First-principles data

Compound, Space group, System, Method, Remark, Lower limit of the stable charge states [e]
Pb2ZrTiO6, R3m, Ga-on-Ti substitution (Ga_Ti), HSE06, a further charge may be stable; not checked against measurements, -1
ordered AlSb0.75As0.25, P-43m, "Si interstitial (Si_i), alloy with an ordered atomic arrangement", DD-RSH-CAM, a lower state may be missing; a charge may not be stable; a further charge may be stable; this method missed its lab check, -2